DFT results

Formula  Space group  Functional  Result
Ca3YAu4  Im-3m  DFT-r2SCAN  Im ε$_{inter}$ at ħω = 3 eV 6.6; Im ε$_{inter}$ at ħω = 5 eV 6.0
SnAu$_{4}$P$_{10}$  R3m  DFT-r2SCAN  Im ε$_{inter}$ at ħω = 0.5 eV 0.05; Im ε$_{inter}$ at ħω = 0.75 eV 0.27; Im ε$_{inter}$ at ħω = 1 eV 1.7; Im ε$_{inter}$ at ħω = 1.25 eV 6.3; Im ε$_{inter}$ at ħω = 1.5 eV 9.9; Im ε$_{inter}$ at ħω = 2 eV 10
InZn$_{4}$Au$_{5}$  P4/mmm  DFT-r2SCAN  Im ε$_{inter}$ at ħω = 3 eV 6.0; Im ε$_{inter}$ at ħω = 5 eV 3.2
Al$_{2}$ZnY$_{3}$  P$\bar{3}$m1  DFT-r2SCAN  Im ε$_{inter}$ at ħω = 3 eV 16; Im ε$_{inter}$ at ħω = 5 eV 4.3
ScPdPt6  P4/mmm  DFT-r2SCAN  Im ε$_{inter}$ at ħω = 3 eV 15; Im ε$_{inter}$ at ħω = 5 eV 6.8
Zn$_{9}$Rh$_{2}$La$_{3}$  Immm  DFT-r2SCAN  Im ε$_{inter}$ at ħω = 3 eV 10; Im ε$_{inter}$ at ħω = 5 eV 6.5
PdSbS  Pca2$_{1}$  DFT-r2SCAN  Im ε$_{inter}$ at ħω = 3 eV 17; Im ε$_{inter}$ at ħω = 5 eV 6.8
Ga$_{6}$HfSc$_{5}$  Immm  DFT-r2SCAN  Im ε$_{inter}$ at ħω = 3 eV 16; Im ε$_{inter}$ at ħω = 5 eV 7.3
SnRhY  Pnma  DFT-r2SCAN  Im ε$_{inter}$ at ħω = 3 eV 12; Im ε$_{inter}$ at ħω = 5 eV 8.3
ordered TiGa$_{0.2}$Al$_{0.8}$  P4/mmm  DFT-r2SCAN  Im ε$_{inter}$ at ħω = 0.5 eV 44; Im ε$_{inter}$ at ħω = 0.75 eV 29; Im ε$_{inter}$ at ħω = 1 eV 20; Im ε$_{inter}$ at ħω = 1.25 eV 19; Im ε$_{inter}$ at ħω = 1.5 eV 18; Im ε$_{inter}$ at ħω = 2 eV 16
Sc2Pt9Ag  P4/mmm  DFT-r2SCAN  Im ε$_{inter}$ at ħω = 3 eV 14; Im ε$_{inter}$ at ħω = 5 eV 8.3
hexagonal close-packed Lu  -  DFT-r2SCAN  Im ε$_{inter}$ at ħω = 0.5 eV 23; Im ε$_{inter}$ at ħω = 0.75 eV 21; Im ε$_{inter}$ at ħω = 1 eV 17; Im ε$_{inter}$ at ħω = 1.25 eV 20; Im ε$_{inter}$ at ħω = 1.5 eV 19; Im ε$_{inter}$ at ħω = 2 eV 17
GaIn$_{2}$BaGe  Imm2  DFT-r2SCAN  Im ε$_{inter}$ at ħω = 0.5 eV 38; Im ε$_{inter}$ at ħω = 0.75 eV 41; Im ε$_{inter}$ at ħω = 1 eV 33; Im ε$_{inter}$ at ħω = 1.25 eV 29; Im ε$_{inter}$ at ħω = 1.5 eV 27; Im ε$_{inter}$ at ħω = 2 eV 25
IrTaTe$_{4}$  Cm  r2SCAN+rVV10  Im ε$_{inter}$ at ħω = 0.5 eV 11; Im ε$_{inter}$ at ħω = 0.75 eV 12; Im ε$_{inter}$ at ħω = 1 eV 6.8; Im ε$_{inter}$ at ħω = 1.25 eV 7.6; Im ε$_{inter}$ at ħω = 1.5 eV 8.7; Im ε$_{inter}$ at ħω = 2 eV 13
Sr2Ag5Zn2  P4/mmm  DFT-r2SCAN  Im ε$_{inter}$ at ħω = 3 eV 2.9; Im ε$_{inter}$ at ħω = 5 eV 3.9
Al$_{6}$Ga$_{2}$Co  P$\bar{6}$2m  DFT-r2SCAN  Im ε$_{inter}$ at ħω = 3 eV 31; Im ε$_{inter}$ at ħω = 5 eV 4.4